{"formula": "rhombohedral perovskite lanthanum gallate", "case": "titanium-for-gallium substitution, 12.5% Ti", "xc": "GGA-PBEsol", "net μ_spin per cell [Bohr magnetons]": 1, "highest spin moment of any atom [Bohr magnetons]": 0.579}
{"formula": "AgAlSiO₄", "sg": "I4̄, No. 82", "case": "tin-for-aluminum substitution, 1 in 5", "xc": "r²SCAN", "net μ_spin per cell [Bohr magnetons]": 0.964, "highest spin moment of any atom [Bohr magnetons]": 0.219}
{"formula": "wurtzite-stannite MgCu₂SiS₄", "case": "manganese-for-copper substitution, 1 in 8", "xc": "GGA-PBEsol", "net μ_spin per cell [Bohr magnetons]": 4, "highest spin moment of any atom [Bohr magnetons]": 3.320}
{"formula": "MoBiF₆", "sg": "R3̄, No. 148", "case": "antimony-for-bismuth substitution, 1 in 4", "xc": "AM05", "net μ_spin per cell [Bohr magnetons]": 12, "highest spin moment of any atom [Bohr magnetons]": 2.538}
{"formula": "monoclinic lanthanum tantalate", "sg": "P2₁/c, No. 14", "case": "molybdenum-for-tantalum substitution, 1 in 4", "xc": "r²SCAN", "net μ_spin per cell [Bohr magnetons]": 1, "highest spin moment of any atom [Bohr magnetons]": 0.792}
{"formula": "ordered SrSe₀.₈Te₀.₂", "sg": "I4/m, No. 87", "case": "antimony-for-selenium substitution, 1 in 16", "xc": "r²SCAN", "net μ_spin per cell [Bohr magnetons]": 1, "highest spin moment of any atom [Bohr magnetons]": 0.521}
{"formula": "Cs2PoCl2Br4", "sg": "I4/mmm", "case": "Sb substituting for Po, 1 in 4", "xc": "r2SCAN+D4", "net μ_spin per cell [Bohr magnetons]": 1, "highest spin moment of any atom [Bohr magnetons]": 0.185}
{"formula": "CuBC₄N₄ (copper(I) tetracyanoborate)", "sg": "P4̄3m, No. 215", "case": "lead-for-boron substitution, 1 in 4", "xc": "DFT-LDA", "remark": "doubtful", "net μ_spin per cell [Bohr magnetons]": 0.426, "highest spin moment of any atom [Bohr magnetons]": 0.090}
{"formula": "CdHgZnSe3", "sg": "P3m1", "case": "Cu substituting for Zn (site 1 of 2), 1 in 6", "xc": "SOGGA", "remark": "doubtful: the moment doesn't fit the electron count, so bands are partly filled on this k-mesh", "net μ_spin per cell [Bohr magnetons]": 0.594, "highest spin moment of any atom [Bohr magnetons]": 0.146}
{"formula": "W3MoS4Se2Te2", "sg": "P3m1", "case": "As substituting for S (site 4 of 4), 1 in 16", "xc": "rVV10", "remark": "doubtful", "net μ_spin per cell [Bohr magnetons]": 0.229, "highest spin moment of any atom [Bohr magnetons]": 0.029}
{"formula": "Ruddlesden–Popper Sr3Ti2O7", "sg": "I4/mmm", "case": "W substituting for Sr (12-fold site), 1 in 12", "xc": "r2SCAN+rVV10", "remark": "doubtful: the moment doesn't fit the electron count, so bands are partly filled on this k-mesh", "net μ_spin per cell [Bohr magnetons]": 3.556, "highest spin moment of any atom [Bohr magnetons]": 1.604}
{"formula": "Fe₃O₄ (iron(II,III) oxide)", "sg": "Amm2, No. 38", "case": "calcium-for-iron substitution (site 1 of 2), 1 in 18", "xc": "HISS", "net μ_spin per cell [Bohr magnetons]": 4, "highest spin moment of any atom [Bohr magnetons]": 4.187}